r2SCAN meta-GGA gives a neutral vacant Ag site in cubic ScAgSi (space group #216) (μ_Ag at the Ag-rich limit) a defect formation enthalpy ΔH_f of 1.54 eV.